GeH4 adsorbed on α-cristobalite SiO2(101) with 4.9 F per nm², coverage 0.61 per nm², intact | r2SCAN+rVV10 | shortest adsorbate-surface Ge(ads)···F(surf) contact (non-bonded) 3.36 Å | largest change in germanium-hydrogen bond length on adsorption 0.006 Å